Simulation summary

Dy3GaS6 (No. 36) by r2SCAN → electron-phonon coupling strength calculated with r2SCAN for 0.1 added electrons per atom 0.58, ω_log (r2SCAN, electron doping of 0.1 e/atom) 14.6 meV, superconducting critical temperature Tc at an electron doping of 0.1 per atom (anisotropic theory, r2SCAN) 3.3 K, r2SCAN-calculated critical temperature for superconductivity at an electron doping level of 0.1 per atom 3.2 K
SrAs2S4 (No. 1) by DD-r2SCANH with spin-orbit coupling → DD-r2SCANH minimum direct gap minus fundamental gap 0.09 eV
ScVO3 (No. 73), temperature: 300 by r2SCAN+U (remark: without scattering by spins) → phonon thermal conductivity κph in the direction where it is highest, from the Boltzmann equation with r2SCAN+U at room temperature 16.93 W/mK, directionally averaged isotopically pure lattice thermal conductivity κ_lat at room temperature from the Boltzmann transport equation with r²SCAN+U 16.31 W/mK, r2SCAN+U phonon thermal conductivity in the a direction at room temperature from Boltzmann transport theory 16.76 W/mK, lattice contribution to the thermal conductivity along b at room temperature (Peierls–Boltzmann equation, r2SCAN with a Hubbard U correction) 16.93 W/mK, c-axis lattice thermal conductivity at room temperature from the Boltzmann transport equation with r2SCAN+U 15.22 W/mK
HgGeS (No. 59) by r2SCAN+rVV10 → transport spin polarisation Pt (negative for minority spin) 0.00 %, root mean square Fermi velocity 4.75 10⁵ m/s, minimum plasma energy ħω_p over all directions 0.98 eV, product of bulk resistivity and electron mean free path 186.6 10⁻¹⁶ Ω m², ρλ figure of merit along the optimum axis 146.0 10⁻¹⁶ Ω m², ρλ along the worst axis 230.2 10⁻¹⁶ Ω m²